First-principles data

## tetragonal NaTa12Nb4W5Te2 (space group P4/mmm)
r2SCAN results
formation energy: -0.12 eV per atom

## Y3Ni2 (space group C2/m), (10-1) surface
r2SCAN results
work function: 2.72 eV

## TiW2Au (space group P42/mmc), (112) surface
r2SCAN results
surface energy: 2.44 J/m²

## tetragonal CoZn3 (space group I4/mmm), (001) facet
r2SCAN+rVV10 results
work function: 4.23 eV

## tetragonal K2Zr5Pt4Sn3Bi2Te2 (space group I-4m2)
r2SCAN+rVV10 results
net magnetic moment: 0.00 μB per atom

## tetragonal Pt8Al (space group I4/mmm)
r2SCAN results
bulk modulus: 262 GPa

## trigonal MgZn2Cl6 (space group P-31m), (10-11) facet
r2SCAN+rVV10 results
surface energy: 0.27 J/m²

## cubic Sr3SbBr3 (space group I4132), (310) facet
r2SCAN results
surface energy: 0.30 J/m²